Calculated properties

We ran r2SCAN+rVV10 on monoclinic C2H9Ag2N2S3Sb in Pc and found that its elastic constant (C44) is 9.4 GPa, its elastic constant (C55) is 13.7 GPa, its elastic constant (C66) is 9.3 GPa, its elastic constant (C15) is -0.7 GPa, its elastic constant (C25) is 0.1 GPa and its elastic constant (C35) is 2.3 GPa.
When cubic PPd12Y4 in Im-3m is calculated with r²SCAN, the elastic constant (C11) is 196 GPa, the elastic constant (C12) is 115 GPa and the elastic constant (C44) is 37.3 GPa.